Calculated properties

zinc-blende indium phosphide, arsenic on the indium site, charge +1, 1 unpaired electron / r²SCAN / on-site force constant of As (softest direction): 8.1 eV/Å² / on-site force constant of As (intermediate direction): 8.1 eV/Å² / on-site force constant of As (stiffest direction): 8.4 eV/Å²
monoclinic zirconia, arsenic on the oxygen site, threefold O site, charge +5, As relaxed off the site, like an interstitial beside a vacancy / r²SCAN / on-site force constant of As (softest direction): 16.1 eV/Å² / on-site force constant of As (intermediate direction): 22.0 eV/Å² / on-site force constant of As (stiffest direction): 40.9 eV/Å²